DFT results

Crystal  Symmetry  System  Functional  Remark  Result
Al(C2H5)Cl adsorbed on Al/Ir-terminated IrAl(110)  -  -  rev-vdW-DF2  this method missed its lab check  E_form using solid Al and CH₄, HCl and H₂ gases as references -1.71 eV
amorphous InGaZnO₄ cooled from the melt at 3 K/ps  -  Ga atom (bonded to 4 O; 3.23 Å from the defect) at interstitial H (charge +1; as a hydroxyl; nearest metals Zn at 2.6 Å, Ga at 2.6 Å, Zn at 2.7 Å, In at 2.8 Å and In at 3.2 Å)  r²SCAN  not checked against measurements; a learned potential made the glass; includes a lasting rearrangement of the glass; without the cell's charged background, about 0.2 eV higher per unit of positive charge; with the core hole its sign may differ  initial-state Ga 1s binding energy relative to the average for gallium in the defect-free film 0.04 eV; ΔE_B(Ga 1s, initial state) with respect to the same site in the defect-free cell 0.08 eV
H-transfer step from adsorbed CH₃C(CH)CH₃ to the Ru(10-15) surface, CH₃C(CH)CH₃* → CH₃C(C)CH₃* + H*  -  -  harmonic transition-state theory on optB88-vdW//rev-vdW-DF2  the same calculation in rev-vdW-DF2 missed its lab check on barriers  log10 of the forward rate coefficient in s⁻¹ at 200 °C 10.7; log10 of the forward rate coefficient in s⁻¹ at 300 °C 11.1; log10 of the forward rate coefficient in s⁻¹ at 400 °C 11.4; log₁₀(k_−1/s⁻¹), reverse step, per site with θ = 1 for each reacting adsorbate, T = 300 °C 6.5
[MoO₂(C₂O₄)(H₂O)₂] in aqueous solution  -  distorted octahedral, singlet, ligand bound by 2 carboxyl O; ligand, in any protonation state: oxalate  ωB97M-V/SMD//B3LYP-D4 with no outer waters  -  q_IAO(Mo) 1.89 e; intrinsic atomic orbital charge on the oxalate ligand -1.25 e; IAO group charge averaged over the water ligands 0.20 e; IAO atomic charge averaged over the oxo O atoms -0.52 e; q_IAO(most positive H) 0.463 e
gallium(III) arsenide (GaAs)  -  iron substitutional on gallium (FeGa), charge-neutral, N↑ − N↓ = 5  r²SCAN  -  Fe self-force constant (same in all directions) 9.1 eV/Å²
N on O's site in amorphous In-Zn oxide (In:Zn = 1:3)  -  at an O site originally bonded to Zn at 1.95 Å, Zn at 2.00 Å, Zn at 2.03 Å, In at 2.05 Å, Fermi level at the conduction band minimum, against ½N2 and ½O2  HISS  a learned potential made the glass; not checked against measurements, and a related check on crystals missed; a single hole may be bound too weakly; one site in one model  energy of formation for charge state 0 5.07 eV
diplatinum silicide (Pt₂Si)  I4/mmm  interstitial platinum (Ptᵢ)  r2SCAN + transition-state theory with r2SCAN vibrations  this method missed its lab check on diffusion in compounds  log10 of the basal-plane defect diffusion coefficient in cm²/s at 300 °C -9.7
isolated system of one neutral cobalt atom and one neutral hafnium atom  -  most stable electronic state found, E = 0 for the dissociated atoms  scalar-relativistic ωB97M-V  not checked against measurements  interatomic potential at 0.3 Å 10607.4 eV; interatomic potential at 0.35 Å 7016.5 eV; interatomic potential at 0.4 Å 4726.5 eV; interatomic potential at 0.45 Å 3276.1 eV; interatomic potential at 0.5 Å 2336.3 eV; interatomic potential at 0.6 Å 1251.1 eV